{"formula": "TaNb4Ru5", "sg": "C2/m", "case": "(100) surface, 6.6 Å film", "xc": "r²SCAN", "average nearest-neighbor distance [Å]": 2.586, "film thickness t from the outermost nuclear positions [Å]": 5.069, "separation of the closest pair of atoms [Å]": 2.518}
{"formula": "orthorhombic PdNiGeSi(010) surface", "sg": "Pmn2_1", "case": "11.1 Å thin film", "xc": "LDA", "surface energy σ [J/m²]": 1.74}
{"formula": "trigonal Cd5BeS3Se3", "sg": "P3m1", "case": "sulfur-site chlorine (site 1 of 3), 1 in every 12 substituted", "xc": "RPBE", "calculated maximum gap around the Fermi energy [eV]": 0.652, "calculated gap between the highest occupied and lowest unoccupied levels [eV]": 0.000}
{"formula": "galaxite (manganese(II) aluminate)", "case": "manganese-site silver, 1 in every 8 substituted", "xc": "r²SCAN", "remark": "doubtful: the moment doesn't fit the electron count, so bands are partly filled on this k-mesh", "net magnetic moment of the simulation cell (spin only) [Bohr magnetons]": 5.262, "largest on-site spin moment [Bohr magnetons]": 3.916}
{"formula": "In2SbAs", "sg": "P-4m2", "xc": "PET-OMat-S (machine-learned potential)", "Hill shear modulus [GPa]": 21.11, "E_Hill [GPa]": 54.56, "enthalpy of mixing ΔH_mix from the F-43m end members InSb and InAs [meV per atom]": 16.23, "ν_VRH": 0.292, "polycrystalline longitudinal sound velocity [km s⁻¹]": 3.664, "polycrystalline shear wave velocity [km s⁻¹]": 1.985}
{"formula": "AlSb", "sg": "F-43m", "case": "(110) surface, 8.8 Å film", "xc": "r²SCAN", "ionization energy [eV]": 5.12, "observed": "ionisation energy = 5.22 eV (single crystal, (110) face, 2e+17 carriers per cm³, 300 K, p-type, photoemission threshold)"}
{"formula": "1T-platinum ditelluride(11-20) surface", "case": "4.1 Å thin film", "xc": "PBE", "surface energy σ [J/m²]": 0.52}
{"formula": "WMoTe4", "sg": "Pmn21", "case": "sheet, 1 layer", "xc": "LDA", "D(E) averaged from about 0.2 eV below to about 0.2 eV above E_F [states/eV per atom]": 0.199}
{"formula": "tetragonal FeCo2Pt3", "sg": "P4/mmm", "xc": "MACE-MPA-0 (machine-learned potential)", "lowest zone-center optical phonon frequency (negative if imaginary) [cm-1]": 69.12}
{"formula": "monoclinic Ni4AgCuIn2", "sg": "Pm", "xc": "PBE", "D(E) averaged from about 0.4 eV below to about 0.4 eV above E_F [states/eV per atom]": 0.611}
{"formula": "In4AlP2As3", "sg": "R3m", "case": "(11-20) surface, 6.4 Å film", "xc": "r²SCAN", "calculated direct gap E_g,dir [eV]": 0.985}
{"formula": "rhombohedral Sn2GeSi", "sg": "R3m", "case": "germanium-site antimony, 14.3% Sb doping", "xc": "PBEsol", "D(E) averaged from about 0.4 eV below to about 0.4 eV above E_F [states/eV per atom]": 0.248}
{"formula": "monoclinic hafnium titanate(010) surface", "sg": "Pc", "case": "9.4 Å thin film", "xc": "PBE", "remark": "doubtful: it includes the strain energy of another functional's geometry", "surface energy σ [J/m²]": 0.86}
{"formula": "rhombohedral Al4HfZrC5", "sg": "R3m", "case": "carbon-site nitrogen (site 4 of 5), 1 in every 15 substituted", "xc": "r²SCAN", "D(E) averaged from about 0.4 eV below to about 0.4 eV above E_F [states/eV per atom]": 0.084}
{"formula": "rhombohedral InGaSe2", "sg": "R3m", "case": "atomically thin sheet, 1 monolayer", "xc": "PBE0@PBE", "calculated direct gap E_g,dir [eV]": 3.083}
{"formula": "rhombohedral NaBiSn2O6", "sg": "R3", "xc": "PBEsol", "theoretical density [g/cc]": 7.213, "average nearest-neighbor distance [Å]": 2.117, "lattice constant a [Å]": 5.668, "c-axis lattice parameter [Å]": 14.04, "average distance between Sn and its 3 nearest neighbours [Å]": 2.052}
{"formula": "orthorhombic NbWMo(010) surface", "sg": "Fmm2", "case": "6.8 Å thin film", "xc": "PBEsol", "surface energy σ [J/m²]": 3.15}
{"formula": "tetragonal InAl2P3(100) surface", "sg": "I-4m2", "case": "4.0 Å thin film", "xc": "HSE06@PBE", "calculated direct gap E_g,dir [eV]": 2.828}
{"formula": "monoclinic zirconium(IV) oxide(001) surface", "case": "8.0 Å thin film", "xc": "HSE06@PBE", "conduction band minimum below the vacuum level [eV]": 2.52, "observed": "ZrO2 (phase not stated): electron affinity = 2.5 eV"}
{"formula": "trigonal Cd2Hg2SeTe3(11-20) surface", "sg": "P3m1", "case": "9.1 Å thin film", "xc": "PBEsol", "ionization energy [eV]": 5.30}
{"formula": "monoclinic AlBAs2(110) surface", "sg": "C2/m", "case": "10.5 Å thin film", "xc": "LDA", "remark": "doubtful: it includes the strain energy of another functional's geometry", "surface energy σ [J/m²]": 1.15}
{"formula": "monoclinic TiIrSi2(010) surface", "sg": "P2_1/m", "case": "6.0 Å thin film", "xc": "PBE", "remark": "doubtful: it includes the strain energy of another functional's geometry", "surface energy σ [J/m²]": 1.39}
{"formula": "mercury(II) telluride", "case": "thin film exposing the (110) face, slab thickness of about 7 Å", "xc": "PBE", "ionization energy [eV]": 4.97}
{"formula": "orthorhombic TiW2(100) surface", "sg": "Fmmm", "case": "7.8 Å thin film", "xc": "PBEsol", "average nearest-neighbor distance [Å]": 2.582, "film thickness t from the outermost nuclear positions [Å]": 6.271, "separation of the closest pair of atoms [Å]": 2.478}